According to r2SCAN+rVV10, an unsupported MgO(100) film (NaCl structure, Fm-3m, 7 cation layers) (3×3 cell, bare, doped with 1 Zn for Mg per 79 Å² cell, dopants in the second cation layer) (remark: not checked against measurements) has a solution energy (taking up wurtzite ZnO and giving off rock-salt MgO) of 0.089 eV per Zn and a change on doping in the vacuum-level step (face near the dopants minus far face) of 0.01 eV. According to one-shot HSE06 on r2SCAN+rVV10 orbitals and geometries, a free-standing (110) film of 6 cation layers cut from rutile (P42/mnm) SnO2 (2×1 cell, bare, doped with 1 Zn for Sn and 1 O vacancy per 43 Å² cell, dopants in the outermost cation layer) (remark: not checked against measurements) has a solution energy (taking up wurtzite ZnO and giving off rutile SnO2) of 0.358 eV per Zn.